Calculated properties

crystal & system & theory & remark & log10 of the ZPE-corrected reverse rate constant in s⁻¹ at 125 °C & log10 of the ZPE-corrected reverse rate constant in s⁻¹ at 400 °C \\
\hline
Ge dangling bond with mixed back-bonding (two Si, one Ge) near SiO2-covered relaxed Si0.25Ge0.75(001) & 1.4 Å into the Si0.25Ge0.75 from interface 1, total charge +1, reaction: Ge-H + H in a bond of the channel → bare Ge + H2 & HSE06 + transition-state theory with a kT/h prefactor & one path at one site in one model; this method missed its lab check & 2.5 & 7.0 \\
Si dangling bond (two Si and one O back bonds) near the interface of HfO2 on Si(001) with a SiO2 interlayer & 0.6 Å into the Si from interface 1, the upper (001) face of Si against SiO2, total charge 0, reaction: Si-H + HCl → Si-Cl + H2 & r2SCAN + transition-state theory with a kT/h prefactor & one path at one site in one model; the products have a lower arrangement; not checked against measurements & -12.4 & -1.8 \\
dangling bond on a Si atom with two Si-Ge bonds and one Si-O bond near the interface of a HfO2/SiO2 gate stack on Si0.75Ge0.25(001) pseudomorphically strained to Si & 0.4 Å into the Si0.75Ge0.25 from interface 4, the lower (001) face of Si0.75Ge0.25 against SiO2, total charge -1, reaction: Si-H → bare Si + H in a nearby bond & r2SCAN + transition-state theory with a kT/h prefactor & one path at one site in one model; the bonds that change differ from those named; the same calculation in HSE06 missed its lab check & 6.2 & 9.2 \\
oxygen vacancy near the Si4O5N2/Si(001) interface & 4.7 Å into the amorphous Si4O5N2 from interface 1, total charge 0, reaction: among the atoms of Si-Si + H2O, a step that breaks O-H and forms Si-H & HISS + transition-state theory with a kT/h prefactor & one path at one site in one model; a more direct path may be much lower; may include a change elsewhere in the stack; not checked against measurements & -35.8 & -15.7 \\
Si dangling bond backed by two C and one N near the nitrided SiO$_2$/4H-SiC(11$\bar{2}$0) interface & 0.6 Å into the 4H-SiC from interface 1, total charge 0, reaction: Si• + HF → Si-F + H & r2SCAN+rVV10 + transition-state theory with a kT/h prefactor & one path at one site in one model; the products have a lower arrangement; not checked against measurements & -1.3 & 4.7 \\
Ge dangling bond with mixed back-bonding (two Si, one Ge) near SiO2-covered relaxed Si0.75Ge0.25(001) & 1.4 Å into the Si0.75Ge0.25 from interface 1, total charge 0, reaction: Ge• + H2 → Ge-H + H & HSE06 + transition-state theory with a kT/h prefactor & one path at one site in one model; the released atom ends up bonded, not free; an end point may not be fully relaxed; this method missed its lab check & 3.7 & 7.7 \\
regular Hf-O bond near the a-HfO2/a-InGa3Zn2O8 interface & 3.0 Å into the amorphous HfO2 from interface 1, total charge 0, reaction: Hf-O + H2O → Hf-OH + H-O & r2SCAN + transition-state theory with a kT/h prefactor & one path at one site in one model; a route with other bond changes is lower; may include a change elsewhere in the stack; the products have a lower arrangement; not checked against measurements & 2.7 & 7.1 \\
N-Si2 dangling bond near the polar GaN/Si3N4 interfaces & 2.7 Å into the amorphous Si3N4 from interface 1, the Ga face, (0001), of GaN against Si3N4, total charge 0, reaction: N-H + H′2 → N-H′ + HH′ & HSE06 + transition-state theory with a kT/h prefactor & one path at one site in one model; the bonds that change differ from those named; an end point may not be fully relaxed; more than one step, with one saddle converged; not checked against measurements & -3.6 & 3.4 \\
SiO2 on a Si(001) substrate & Si dangling bond (backed by three Si, a model of the Pb1 centre) near the interface, 0.6 Å into the Si from interface 2, total charge 0, reaction: Si-H + HF → Si-F + H2 & r2SCAN + transition-state theory with a kT/h prefactor & one path at one site in one model; the products have a lower arrangement; not checked against measurements & -11.9 & -1.5 \\
normal O site near the interface of an amorphous HfO2 film on amorphous InGaZnO4 & 0.8 Å into the amorphous HfO2 from interface 1, total charge +1, reaction: O-H → H on another O, sought towards the channel's middle & HISS + transition-state theory with a kT/h prefactor & one path at one site in one model; may include a change elsewhere in the stack; the products have a lower arrangement; not checked against measurements & 7.9 & 10.2 \\
a Si dangling bond (backed by three O) near the interface of SiO2 on Si0.5Ge0.5(001) strained to Si & 3.6 Å into the amorphous SiO2 from interface 2, total charge 0, reaction: Si• + H2O → Si-OH + H & r2SCAN + transition-state theory with a kT/h prefactor & one path at one site in one model; an end point may not be fully relaxed; not checked against measurements & 3.0 & 7.3 \\
a Si dangling bond (backed by two Si and one O) near the interface of Al2O3 on Si(001) & 0.6 Å into the Si from interface 1, the upper (001) face of Si against Al2O3, total charge 0, reaction: Si• + NH3 → Si-NH2 + H & r2SCAN + transition-state theory with a kT/h prefactor & one path at one site in one model; the bonds that change differ from those named; the released atom ends up bonded, not free; not checked against measurements & 10.5 & 11.7 \\
normal O site near the interface of an amorphous HfO2 film on amorphous In3GaZn2O8 & 2.0 Å into the amorphous HfO2 from interface 1, total charge +1, reaction: O-H → H on another O, sought towards the channel's middle & HSE06 + transition-state theory with a kT/h prefactor & one path at one site in one model; a higher saddle may be missing; more than one step, with one saddle converged; the end differs between HSE06 and r2SCAN; not checked against measurements & 4.6 & 8.2 \\
near-interfacial V_O in an amorphous SiO2/InGaZnO4 bilayer, both layers amorphous & 6.4 Å into the amorphous InGaZnO4 from interface 1, total charge 0, reaction: the O vacancy + H2 → 2 H on its cations & r2SCAN+rVV10 + transition-state theory with a kT/h prefactor & one path at one site in one model; may include a change elsewhere in the stack; not checked against measurements & -2.7 & 3.9 \\
unsaturated As bond with As, Ga and In back-bonds, one each, near the interface of Al2O3 on As-terminated In0.5Ga0.5As(001) & 1.3 Å into the In0.5Ga0.5As from interface 1, the upper As-terminated (001) face of In0.5Ga0.5As against Al2O3, total charge +1, reaction: As-H + H in a bond of the channel → bare As + H2 & HSE06 + transition-state theory with a kT/h prefactor & one path at one site in one model; the bonds that change differ from those named; not checked against measurements & 4.7 & 8.3 \\
nitrogen vacancy near the Si2N2O/Si(001) interface & 0.4 Å into the amorphous Si2N2O from interface 1, total charge +1, reaction: among the atoms of the N vacancy + H2, a step that breaks Si-Si and H-H and forms Si-H, Si-H and Si-H & r2SCAN + transition-state theory with a kT/h prefactor & one path at one site in one model; a more direct path may be much lower; the H2 is bound to the site; not checked against measurements & -10.1 & -0.5 \\
an N dangling bond (backed by two Si) near the interface of Si3N4 on Si(001) & 3.1 Å into the amorphous Si3N4 from interface 1, total charge 0, reaction: N• + H2 → N-H + H & r2SCAN + transition-state theory with a kT/h prefactor & one path at one site in one model; the products have a lower arrangement; not checked against measurements & 7.5 & 9.9 \\
an O vacancy near the interface of amorphous Al2O3 on amorphous In3GaZn2O8 & 1.4 Å into the amorphous Al2O3 from interface 2, total charge +1, reaction: H in the O vacancy → the vacancy + H on a nearby anion & HSE06 + transition-state theory with a kT/h prefactor & one path at one site in one model; the products have a lower arrangement; not checked against measurements & 5.4 & 8.7 \\
N dangling bond with three Ga back bonds close to the interface of SiO2 on (1-100) GaN & 0.8 Å into the GaN from interface 1, total charge 0, reaction: N• + H2 → N-H + H & HSE06 + transition-state theory with a kT/h prefactor & one path at one site in one model; the products have a lower arrangement; not checked against measurements & 6.8 & 9.5 \\
non-defective O site near the a-Al2O3/In2O3(001) (bixbyite) interface & 3.1 Å into the amorphous Al2O3 from interface 2, total charge +1, reaction: O-H → H on another O, sought towards the channel's middle & r2SCAN + transition-state theory with a kT/h prefactor & one path at one site in one model; may include a change elsewhere in the stack; an end point may not be fully relaxed; the products have a lower arrangement; not checked against measurements & 6.3 & 9.2 \\
an As dangling bond (backed by two Ga and one As) near the interface of Al2O3 on As-terminated GaAs(001) & 1.6 Å into the GaAs from interface 2, the lower As-terminated (001) face of GaAs against Al2O3, total charge 0, reaction: As• + H2 → As-H + H & HISS + transition-state theory with a kT/h prefactor & one path at one site in one model; the bonds that change differ from those named; the released atom ends up bonded, not free; not checked against measurements & 8.0 & 10.2 \\
a regular O atom near the interface of amorphous Al2O3 on amorphous InGaZn4O7 & 2.2 Å into the amorphous InGaZn4O7 from interface 1, total charge +1, reaction: O-H → H on another O, sought towards the channel's middle & r2SCAN + transition-state theory with a kT/h prefactor & one path at one site in one model; not checked against measurements & 4.4 & 8.1 \\
undercoordinated In with one dangling bond, two bonds to P and one to O near the interface of HfO2-capped, In-terminated InP(001) & 0.9 Å into the InP from interface 2, the lower cation-terminated (001) face of InP against HfO2, total charge +1, reaction: In-H + H in a bond of the channel → bare In + H2 & HSE06 + transition-state theory with a kT/h prefactor & one path at one site in one model; the bonds that change differ from those named; the products have a lower arrangement; not checked against measurements & -1.5 & 4.6 \\
nitrogen vacancy near the interface of (0001)-oriented Al0.25Ga0.75N with Al2O3 & 1.5 Å into the Al0.25Ga0.75N from interface 1, the Ga face, (0001), of Al0.25Ga0.75N against Al2O3, total charge +1, reaction: the N vacancy + H2 → 2 H on its cations & HSE06 + transition-state theory with a kT/h prefactor & one path at one site in one model; the H2 is bound to the site; not checked against measurements & -9.5 & -0.1 \\
near-interfacial V_O in an amorphous ZrO2/SiO2 bilayer, both layers amorphous & 0.3 Å into the amorphous ZrO2 from interface 1, total charge +2, reaction: H in the O vacancy + H on a nearby anion → the vacancy + H2 & r2SCAN + transition-state theory with a kT/h prefactor & one path at one site in one model; not checked against measurements & -7.7 & 1.0 \\
normal O site near the interface of an amorphous HfO2 film on amorphous InGaZn4O7 & 2.0 Å into the amorphous InGaZn4O7 from interface 2, total charge +1, reaction: O-H → H on another O, sought towards the channel's middle & HISS + transition-state theory with a kT/h prefactor & one path at one site in one model; not checked against measurements & -1.0 & 4.9 \\
unsaturated Si bond on an Si atom bonded to one Ge, one O and one Si near the interface of HfO2/SiO2 on Si0.5Ge0.5(001) with the in-plane lattice constant of Si & 0.7 Å into the Si0.5Ge0.5 from interface 1, the upper (001) face of Si0.5Ge0.5 against SiO2, total charge 0, reaction: Si• + H2O → Si-OH + H & HSE06 + transition-state theory with a kT/h prefactor & one path at one site in one model; the released atom ends up bonded, not free; the products have a lower arrangement; not checked against measurements & 0.9 & 6.0 \\
near-interface Si dangling bond (back bonds: 2 Si, 1 O) in HfO2 on Si(001) & 0.6 Å into the Si from interface 2, the lower (001) face of Si against HfO2, total charge 0, reaction: Si• + NH3 → Si-NH2 + H & LC-ωPBE + transition-state theory with a kT/h prefactor & one path at one site in one model; the bonds that change differ from those named; the released atom ends up bonded, not free; not checked against measurements & 4.8 & 8.4 \\
a Ge dangling bond (backed by three Ge) near the interface of GeO2 on Ge(001) & 0.9 Å into the Ge from interface 1, total charge 0, reaction: Ge-H + H2O → Ge-OH + H2 & r2SCAN + transition-state theory with a kT/h prefactor & one path at one site in one model; the products have a lower arrangement; not checked against measurements & 4.1 & 8.0 \\
near-interfacial V_O in an amorphous Al2O3/InGaZnO4 bilayer, both layers amorphous & 6.4 Å into the amorphous InGaZnO4 from interface 1, total charge 0, reaction: the O vacancy + H2 → 2 H on its cations & r2SCAN + transition-state theory with a kT/h prefactor & one path at one site in one model; an end point may not be fully relaxed; more than one step, with one saddle converged; the path dips below its end; not checked against measurements & 2.4 & 6.9 \\
near-interfacial V_O in an amorphous HfO2/In2O3 bilayer, both layers amorphous & 0.7 Å into the amorphous HfO2 from interface 2, total charge 0, reaction: the O vacancy + H2 → 2 H on its cations & HSE06 + transition-state theory with a kT/h prefactor & one path at one site in one model; the H2 is bound to the site; may include a change elsewhere in the stack; not checked against measurements & 0.5 & 5.8 \\
near-interfacial V_O in an amorphous Al2O3/InGa3Zn2O8 bilayer, both layers amorphous & 6.7 Å into the amorphous InGa3Zn2O8 from interface 2, total charge +2, reaction: H in the O vacancy + H on a nearby anion → the vacancy + H2 & HISS + transition-state theory with a kT/h prefactor & one path at one site in one model; not checked against measurements & 9.5 & 11.1 \\